Simulation summary

IrNbPtV (#47) by DFT-r2SCAN => iridium electric field gradient (Vzz) -4.69 ×10²¹ V/m², electric field gradient asymmetry η at the iridium nucleus 0.02, magnitude of the Ir quadrupole coupling constant 92.5 MHz, Ir NQR frequency ν_NQR (highest line) 46.3 MHz
VPt2Ag (P4/mmm) by DFT-r2SCAN => silver electric field gradient (Vzz) 0.17 ×10²¹ V/m², electric field gradient asymmetry η at the silver nucleus 0.27
CuPt₂Sc₂Zn (#72) by DFT-r2SCAN => platinum electric field gradient (Vzz) -8.94 ×10²¹ V/m², electric field gradient asymmetry η at the platinum nucleus 0.24
MoCr2Pt8 (C2/m) by DFT-r2SCAN => electric field gradient asymmetry η at the molybdenum nucleus 0.35, electric field gradient asymmetry η at the chromium nucleus 0.45
amorphous Nb2O5 on monolayer MoS2 by DFT-r2SCAN (remark: a learned potential made the glass; this method failed its lab check) => insulator density 3.874 g/cm3, ε∞ of the gate dielectric 4.144
Ca₃Si₄Sr₅ (#6), electrons as charge carriers by r2SCAN + SOC (remark: The undoped crystal's own electrons and holes change the coefficient by 10 μV/K or more up to 10¹⁹ per cm³ at 900 K, and the second set's often at heavier doping and lower temperature too. Those values hang on the gap, and on giving electrons and holes the same relaxation time. r2SCAN usually makes a gap too narrow. HSE06 gives these bands a gap of 0.84 eV) => maximum PF/τ at 600 K 18 ×10¹⁰ W/(m K² s), maximum PF/τ at 900 K 31 ×10¹⁰ W/(m K² s)
Ge₂PtY (#71) by r2SCAN + SOC (remark: The undoped crystal's own electrons and holes change the coefficient by 10 μV/K or more up to 10²¹ per cm³ at 300 K, up to 10²¹ at 600 K and up to 10²¹ at 900 K, and the second set's often at heavier doping and lower temperature too. Those values hang on the overlap, and on giving electrons and holes the same relaxation time. HSE06 gives these bands no gap) => Seebeck coefficient Sc of the undoped material at 300 K -8 μV/K
Pnna BiNbO4(010) on Pbam Bi2Al4O9(010) by r2SCAN+rVV10 with HSE06 band edges (remark: this method missed its lab check) => valence band offset Ev(BiNbO₄) − Ev(Bi₂Al₄O₉) -0.03 eV, conduction band offset Ec(BiNbO₄) − Ec(Bi₂Al₄O₉) 0.19 eV
AuO₄Sb (#9) by DFT-r2SCAN => 1D u_rms(Au) at 298 K 0.058 Å, 1D u_rms(Sb) at 298 K 0.056 Å, 1D u_rms(O) at 298 K 0.086 Å
FNSr₂ (#227), antisite N on the F sublattice (N_F), under the most favorable growth conditions for the defect by r2SCAN with HSE06 band edges (remark: further charges may be stable) => E_form at the VBM (q = -1) 2.46 eV, E_form at the VBM (q = -2) 3.75 eV
Pd5AuSn4 (Immm) by DFT-r2SCAN => gold electric field gradient (Vzz) -6.24 ×10²¹ V/m², electric field gradient asymmetry η at the gold nucleus 0.33, magnitude of the Au quadrupole coupling constant 82.5 MHz, Au NQR frequency ν_NQR (highest line) 42.0 MHz
gurimite (Ba₃O₈V₂), La incorporated on the Ba sublattice (La_Ba), 6c site at fractional coordinates (0, 0, 0.21), growth optimized for forming this defect by r2SCAN with HSE06 band edges (remark: further charges may be stable) => E_form at the VBM (q = +1) -3.26 eV, E_form at the VBM (q = 0) 0.96 eV
H₂Mn₂O₆S (#15), 300 K by r2SCAN+U => anharmonic phonon line width in % of frequency (heat-capacity-weighted average) 2.9
FePd5Te (P4/mmm) by r2SCAN + SOC => magnetocrystalline anisotropy constant -0.073 MJ/m³, magneto-crystalline anisotropy energy E_MCA -0.053 meV per magnetic atom
Ge₄Pd₄Sr₃ (#71) by DFT-r2SCAN => fraction of daylight transmitted by a 10-nm-thick film 43 %
M-type O₄TaTb, W incorporated on the Ta sublattice (W_Ta), under the most favorable growth conditions for the defect by r2SCAN with HSE06 band edges (remark: further charges may be stable) => energy of defect formation with the Fermi level at the gap centre -0.73 eV